Th₂NpN₅ in C2/c was studied in DFT-r2SCAN, where its nearest neighbours (Np–N) equals 1.95 Å and its nearest neighbours (Th–N) equals 2.30 Å.
Within r2SCAN+U+rVV10, KCoMnCl6 in P1 is found to have a nearest neighbours (Mn–Cl) of 2.31 Å, a nearest neighbours (Co–Cl) of 2.36 Å and a nearest neighbours (K–Cl) of 3.06 Å.
Within DFT-r2SCAN, Cu₅SnO₄(BO₃)₂ in P2₁/c is found to have a nearest neighbours (B–O) of 1.36 Å, a nearest neighbours (Cu–O) of 1.87 Å and a nearest neighbours (Sn–O) of 2.01 Å.
Cu₃Zn₂Al in Cmmm was studied in DFT-r2SCAN, where its nearest neighbours (Cu–Al) equals 2.53 Å and its nearest neighbours (Cu–Zn) equals 2.54 Å.
CsRbAg₂HfTe₄ in P2 was studied in r2SCAN+rVV10, where its nearest neighbours (Hf–Te) equals 2.74 Å, its nearest neighbours (Ag–Te) equals 2.81 Å, its nearest neighbours (Rb–Te) equals 3.80 Å and its nearest neighbours (Cs–Te) equals 3.88 Å.
Eu₂SeAt₂ in R3̄m was studied in r2SCAN+rVV10, where its nearest neighbours (Eu–Se) equals 3.09 Å and its nearest neighbours (Eu–At) equals 3.30 Å.
Within DFT-r2SCAN, La2Pt4ZnAl3 in P-4m2 is found to have a nearest neighbours (Pt–Al) of 2.50 Å, a nearest neighbours (Pt–Zn) of 2.57 Å and a nearest neighbours (La–Pt) of 3.31 Å.
KV₄(P₄O₁₃)(PO₄)(P₂O₇) in P1̄ was studied in r2SCAN+U, where its nearest neighbours (P–O) equals 1.47 Å, its nearest neighbours (V–O) equals 1.90 Å and its nearest neighbours (K–O) equals 2.83 Å.
Within r2SCAN+rVV10, Y6Bi3SbSe2 in C2/m is found to have a nearest neighbours (Y–Se) of 2.98 Å, a nearest neighbours (Y–Sb) of 3.03 Å and a nearest neighbours (Y–Bi) of 3.07 Å.
ErCo₃P₂ in Pmmn was studied in DFT-r2SCAN, where its nearest neighbours (Co–P) equals 2.15 Å and its nearest neighbours (Er–P) equals 2.77 Å.
MgZrPd6 in P4/mmm was studied in DFT-r2SCAN, where its nearest neighbours (Mg–Pd) equals 2.80 Å, its nearest neighbours (Pd–Pd) equals 2.80 Å and its nearest neighbours (Zr–Pd) equals 2.81 Å.
Co₂RhAl₈ in Immm was studied in DFT-r2SCAN, where its nearest neighbours (Co–Al) equals 2.46 Å, its nearest neighbours (Al–Al) equals 2.57 Å and its nearest neighbours (Rh–Al) equals 2.61 Å.